Formula; Symmetry; System; Functional; Average N–Sn bond length over 3 bonds to the defect N [Å]
rutile SnO2; P4_2/mnm, No. 136; O-site N (N_{O}), defect charge -1, point group C2v; PBEsol at r2SCAN's lattice; 2.009